{"formula": "m-HfO2(-111) surface without adsorbates", "case": "band of the antisymmetric deformation of CH3 bonded to Si (6 modes per cell) at the reacting site after the step SiMe3Cl → SiMe3* + Cl*, 1.3 nm² surface cell", "xc": "r2SCAN+rVV10", "remark": "such values missed their lab check in r2SCAN+rVV10; the product may have lower forms", "intensity-weighted ⟨ν̃_harm⟩ [cm⁻¹]": 1457, "harmonic wavenumber after deuteration (H → D) [cm⁻¹]": 1051}
{"formula": "hydroxylated hexagonal La2O3(0001), with 10.0 OH per nm²", "case": "band of the O-H stretch of hydrogen-bonded OH bonded to three La (one mode per cell) at the reacting site after the step O-H* + O-HfCl3* → (O)2HfCl2* + HCl (earlier: HfCl4 binds at O-H and loses Cl as HCl), 1.2 nm² cell", "xc": "DFT-PBEsol", "remark": "such values missed their lab check in r2SCAN+rVV10; one of several forms of this termination; the product may have lower forms", "harmonic vibrational frequency [cm⁻¹]": 3229}
{"formula": "bare Al(111)", "case": "band of the Al-Cl stretch of Cl bonded to Al (one mode per cell) at the reacting site before the step MoCl4* → MoCl3* + Cl* (earlier: MoCl5 dissociates at its bond to Cl), 1.1 nm² cell", "xc": "rev-vdW-DF2", "remark": "such values missed their lab check in r2SCAN+rVV10", "harmonic vibrational frequency [cm⁻¹]": 426}
{"formula": "low-cristobalite SiO2(101) (single-silanol coverage: 4.9 nm⁻²)", "case": "band of the Si-O stretch of OH bonded to Si (mixed with the bend of OH bonded to Si; motion of the slab's own bonds; 5 modes per cell) at the reacting site before the step Zn-O-H* + HfCl4 → Zn-O-HfCl3* + HCl (earlier: ZnMe2 binds at O-H and loses Me as CH4, then H2O replaces the grafted group's Me with OH, releasing CH4), 1.6 nm² surface cell", "xc": "DFT-PBEsol", "remark": "such values missed their lab check in r2SCAN+rVV10", "intensity-weighted ⟨ν̃_harm⟩ [cm⁻¹]": 915}
{"formula": "Ru(0001), with a quarter layer of O in hcp hollows (2×2)", "case": "band of the rock of CH3 bonded to N (mixed with the antisymmetric deformation of CH3 bonded to N; the highest in wavenumber of 3 such; 4 modes per cell) at the reacting site after the step Hf(NMe2)4 → Hf(NMe2)3* + NMe2*, 1.0 nm² cell", "xc": "r2SCAN+rVV10", "remark": "such values missed their lab check in r2SCAN+rVV10; the product may have lower forms", "intensity-weighted ⟨ν̃_harm⟩ [cm⁻¹]": 1258}
{"formula": "p(2×2) asymmetric-dimer phase of bare Ge(100)", "case": "band of the Ge-N stretch of N bonded to two C and Ge (one mode per cell) at the reacting site after the step Hf(NMe2)4 → Hf(NMe2)3* + NMe2*, 1.3 nm² surface cell", "xc": "r2SCAN+rVV10", "remark": "the product may have lower forms", "harmonic vibrational frequency [cm⁻¹]": 548, "harmonic wavenumber after deuteration (H → D) [cm⁻¹]": 486}
{"formula": "hydroxylated α-Al2O3(0001) (15.3 bridging OH/nm²)", "case": "band of the O-H stretch of weakly hydrogen-bonded OH bonded to two Al (one mode per cell) at the reacting site before the step O-MoCl4* + H2O → O-MoCl3(OH)* + HCl (earlier: MoCl5 binds at O-H and loses Cl as HCl), 1.4 nm² surface cell", "xc": "r2SCAN+rVV10", "remark": "such values missed their lab check in r2SCAN+rVV10", "harmonic vibrational frequency [cm⁻¹]": 3729, "harmonic wavenumber after deuteration (H → D) [cm⁻¹]": 2718}
{"formula": "clean (111) surface of copper", "case": "band of the antisymmetric N-C stretch of CH3 bonded to N (mixed with the rock of CH3 bonded to N; the higher in wavenumber of 2 such; one mode per cell) at the reacting site after the step SiMe3(NMe2) → SiMe3* + NMe2*, 0.9 nm² surface cell", "xc": "DFT-PBEsol", "remark": "such values missed their lab check in r2SCAN+rVV10; the product may have lower forms", "harmonic vibrational frequency [cm⁻¹]": 1128}
{"formula": "clean (110) surface of molybdenum", "case": "band of the in-plane vibration of H bonded to three Mo (mixed with the up-and-down vibration of H bonded to three Mo; the higher in wavenumber of 2 such; one mode per cell) at the reacting site after the step H2O → OH* + H* (H2O dissociates at a bond to H), 1.1 nm² surface cell", "xc": "rev-vdW-DF2", "remark": "such values missed their lab check in r2SCAN+rVV10; the product may have lower forms", "harmonic vibrational frequency [cm⁻¹]": 795}
{"formula": "clean (111) surface of iridium", "case": "gain peak (mostly the rock of CH3 bonded to N; the lower in wavenumber of 2 such) in the infrared difference spectrum (after less before, reacting groups only, field normal to the surface, 20 cm-1 line width) of the step Ti(NMe2)4 → Ti(NMe2)3* + NMe2*, 1.0 nm² surface cell", "xc": "r2SCAN+rVV10", "remark": "such values missed their lab check in r2SCAN+rVV10; the product may have lower forms", "harmonic vibrational frequency [cm⁻¹]": 1068}
{"formula": "2H-tungsten disulphide", "case": "W-site Nb neighboring H at an interstitial site, 2H polytype, at the measured lattice, charge 0, C2v symmetry, local vibrational mode: the 3rd highest of 5", "xc": "DFT (r2SCAN)", "harmonic frequency [cm⁻¹]": 760, "wavenumber ν̃ in the harmonic approximation for ²H on the defect's H site [cm⁻¹]": 551}
{"formula": "AlN(10-10), with one OH on each top Al and one H on each top N", "case": "band of the bend of OH bonded to Al (mixed with the Al-O stretch of OH bonded to Al; the higher in wavenumber of 2 such; one mode per cell) at the reacting site after the step O-H* + MoO2Cl2 → O-MoO2Cl* + HCl, 0.9 nm² cell", "xc": "rev-vdW-DF2", "remark": "the product may have lower forms", "harmonic vibrational frequency [cm⁻¹]": 800}
{"formula": "clean (111) surface of rhodium", "case": "band of the antisymmetric deformation of CH3 bonded to three Rh (2 modes per cell) at the reacting site after the step InMe3 → InMe2* + Me*, 1.0 nm² surface cell", "xc": "rev-vdW-DF2", "remark": "such values missed their lab check in r2SCAN+rVV10; the product may have lower forms", "intensity-weighted ⟨ν̃_harm⟩ [cm⁻¹]": 1266}
{"formula": "cubic zinc(II) selenide", "case": "Se-site Cl neighboring H at an interstitial site, charge 0, C2v symmetry, local vibrational mode: the highest of 4, an asymmetric Zn-H-Zn stretch", "xc": "PBEsol at r2SCAN's lattice", "remark": "rough, as the stretch pulls hard on its neighbours", "harmonic wavenumber for a supercell of 64 lattice sites with single-k-point sampling [cm⁻¹]": 1559}
{"formula": "zinc-blende gallium(III) phosphide", "case": "Ga-site Mg neighboring H at an interstitial site, charge 0, Cs symmetry, local vibrational mode: the 4th highest of 6, mainly a stretch of P-Mg", "xc": "DFT (r2SCAN)", "remark": "the cell may be too small", "harmonic frequency [cm⁻¹]": 455, "harmonic frequency with ²⁶Mg replacing ²⁴Mg at the defect's Mg site [cm⁻¹]": 447}
{"formula": "Si(100)-(2×1) with the dangling bond of each dimer atom saturated by H", "case": "band of the symmetric Al-C stretch of CH3 bonded to Al (one mode per cell) at the reacting site after the step Si-H* + AlMe3 → Si-AlMe2* + CH4, 1.2 nm² surface cell", "xc": "rev-vdW-DF2", "remark": "the product may have lower forms", "harmonic vibrational frequency [cm⁻¹]": 563}